Simulation summary

r2SCAN gives a neutral Ge vacancy in GeSnO4 in Cmmm (24-atom cell, from the pure elements) a ΔEf of 12.3 eV.
r2SCAN predicts that a neutral Pd vacancy in L12 Pd3Au in Pm-3m (32-atom cell, Au-rich) (remark: doubtful) has a ΔEf of 1.1 eV.
PET-OMAD-S (machine-learned potential) gives a neutral vacant tin site in NbSnS4 in P2/m, no. 10 (supercell size: 24 atoms, reference: pure elements) (remark: doubtful: it includes the strain energy of another functional's geometry) a ΔEf of 2.6 eV.
r2SCAN predicts that a neutral tin-on-gold antisite in NiAs-type AuSn (Sn-rich limit, 32-atom supercell) (remark: doubtful: it includes the strain energy of another functional's geometry) has a ΔEf of 1.1 eV.